Compound  Space group  Case  Theory  Remark  Result
CuO6SrTe  P312, trigonal  neutral O_i, 27-atom simulation cell  HSE06  -  density of states within about 0.4 eV of the Fermi level 0.002 states/eV per atom; net spin moment of the cell 3 μB; largest spin moment on one atom 1.104 μB
Co5GaMn4  P4/mmm, tetragonal  -  r²SCAN  -  density of states within about 0.4 eV of the Fermi level 0.743 states/eV per atom; spin polarisation near the Fermi level 48.71 %; largest spin moment on one atom 3.123 μB
Y2C electride  R-3m  neutral C vacancy, 36-atom cell  r²SCAN  -  density of states within about 0.4 eV of the Fermi level 0.743 states/eV per atom
AlC2W  P3m1, trigonal  -  rMS-RPBEl  -  density of states within about 0.4 eV of the Fermi level 0.367 states/eV per atom
Mg4NiRh3  R-3m, rhombohedral  neutral V_Mg (next to 3 Ni and 5 Rh), 32-atom simulation cell  r²SCAN+rVV10  -  density of states within about 0.4 eV of the Fermi level 0.627 states/eV per atom
B2GeLa3Rh9  P-3m1, trigonal  -  r²SCAN  -  density of states within about 0.4 eV of the Fermi level 0.550 states/eV per atom
HfAu2  I4/mmm  neutral Au vacancy, 27-atom cell  PBEsol  -  density of states within about 0.4 eV of the Fermi level 0.466 states/eV per atom
L12 Fe3Pt  -  Au_Fe, 1-in-24 replacement  HSE12  doubtful: the cells may be in different spin or electronic states, so their differences needn't come from the stated change  density of states within about 0.4 eV of the Fermi level 0.283 states/eV per atom; spin polarisation near the Fermi level -45.00 %; net spin moment of the cell 75.23 μB
Cu3Ga9In2La6Zn10  P2, monoclinic  closely spaced impurity pair  optPBE-vdW  doubtful: the average over energy may be far from the value at the Fermi level itself, and can even change the other way  density of states within about 0.4 eV of the Fermi level 0.407 states/eV per atom
CaGe2PdRu  I-4m2, tetragonal  -  SOGGA  -  density of states within about 0.4 eV of the Fermi level 0.420 states/eV per atom
Al6Cu6Ti  C2/m, monoclinic  Zn_Al (site 2 of 3), 1-in-12 replacement  r²SCAN  -  density of states within about 0.4 eV of the Fermi level 0.320 states/eV per atom
A15 Nb3Rh  -  W_Nb, with 16.7% tungsten  r²SCAN+SOC  -  density of states within about 0.4 eV of the Fermi level 0.894 states/eV per atom
HfTe4W  Cm, monoclinic  -  LDA  -  density of states within about 0.4 eV of the Fermi level 0.653 states/eV per atom
Ag3Al5  P4mm, tetragonal  neutral Al_Ag (site 2 of 3), 32-atom simulation cell  r²SCAN  -  density of states within about 0.4 eV of the Fermi level 0.312 states/eV per atom
Co2FeGe  Pm-3m, cubic  -  r²SCAN  -  density of states within about 0.4 eV of the Fermi level 0.268 states/eV per atom; largest spin moment on one atom 3.168 μB
Ge2LaMgRh  I-4m2, tetragonal  Ba_La, 1-in-5 replacement  optB88-vdW  -  density of states within about 0.4 eV of the Fermi level 0.588 states/eV per atom
PtSTe  Pm, monoclinic  -  rVV10  -  density of states within about 0.4 eV of the Fermi level 0.366 states/eV per atom
majindeite (Mg2Mo3O8)  -  -  HSE06  doubtful: the cell's symmetry or starting geometry may have kept it from a lower structure  density of states within about 0.4 eV of the Fermi level 0.000 states/eV per atom
Co3Rh3TiW  P-4m2, tetragonal  neutral W_Co (next to 2 Co, 6 Rh, 2 Ti and 2 W), 32-atom simulation cell  BEEF-vdW  -  density of states within about 0.4 eV of the Fermi level 0.848 states/eV per atom
Nb4O9Sr2Ta  P4/mmm, tetragonal  -  r²SCAN  -  density of states within about 0.4 eV of the Fermi level 0.182 states/eV per atom
Sc4Ag2HgAl  C2/m  -  HSE06  -  density of states within about 0.4 eV of the Fermi level 0.526 states/eV per atom
Sr3MgIn  C2/c  -  rMS-RPBEl  -  density of states within about 0.4 eV of the Fermi level 0.743 states/eV per atom
TiPt3Se8  P-3m1  -  r²SCAN  doubtful: the average over energy may be far from the value at the Fermi level itself, and can even change the other way  density of states within about 0.4 eV of the Fermi level 0.224 states/eV per atom
GaNi2Ti2  P4/mbm, tetragonal  neutral Ti_Ga, 30-atom simulation cell  HSE06  -  density of states within about 0.4 eV of the Fermi level 0.521 states/eV per atom